Calculated properties

We ran LDA on tetragonal YMn2GeSi [I4mm] and found that its density of states within about 0.2 eV of the Fermi level is 0.580 states/eV per atom, its spin polarisation near the Fermi level is -2.05 % and its largest spin moment on one atom is 1.711 μB.